## monoclinic HfO2, substitutional selenium impurity at the oxygen site, O site in a shell of 3 Hf, mean radius 2.08 Å, charge states +3 and +2 with net moments of 1 μB and 0 μB respectively
r²SCAN results
remark: it has rearranged away from the named sites; one charge is never the lowest (negative U); the host also self-traps holes; such energies were too low in their lab check
E_opt (vertical), hole photoionization to the valence band from charge +3: 1.55 eV

## a single Mo adatom on W(110) with Mg in a quarter of its top layer
r2SCAN+rVV10 results
remark: not checked against measurements; the added element's arrangement is assumed
Ed (hopping, easiest direction): 2.136 eV
activation energy for adatom exchange with a surface atom: 2.314 eV

## hexafluorobutadiene adsorbed on bare β-Ga2O3(010), coverage 0.73 per nm², reacted: split into F (on Ga) and C4F5 (on Ga and O), 1 C-F bond opened
RPBE-D3//r2SCAN+rVV10 results
remark: not checked against measurements; the surface is metastable, as it has a lower form; other products may be lower
ΔE_ads, reactive, from the gas phase (exothermic < 0): -3.05 eV

## N_O in amorphous In-Ga-Zn-O (In:Ga:Zn = 2:1:1), fourfold O site in the pristine host with Zn at 1.97 Å and In at 2.16, 2.18 and 2.26 Å, EF = EC, ½N2 and ½O2 as references
r²SCAN results
remark: a learned potential made the glass; not checked against measurements, and a related check on crystals missed; one site in one model
formation energy at charge +1: 5.89 eV
formation energy at charge -1: 4.26 eV